amorphous InGaZnO4 cooled from the melt at 270 K/ps, Ga atom (bonded to 4 O; 3.79 Å from the defect) at an O vacancy (charge 0; the missing O was bonded to 2 Ga and 1 Zn; nearest metals Zn at 1.6 Å, Ga at 1.8 Å, Ga at 1.8 Å, Zn at 3.2 Å and In at 3.4 Å) / HSE06 on r2SCAN geometries (remark: such values missed their lab check; a learned potential made the glass) / ⁷¹Ga C_Q 8.3 MHz